Task: estimate the HISS result for ordered In₀.₂₅Ga₀.₅Al₀.₂₅P₀.₇₅Sb₀.₂₅ in Cm.
Answer: calculated band gap 1.32 eV

Q: What does PBEsol give for CoAu₂CuSn₂ in Immm (+1.5% uniaxial deformation along [100], cell otherwise fixed) (remark: not the ground state)?
A: The calculated band gap is 0.00 eV.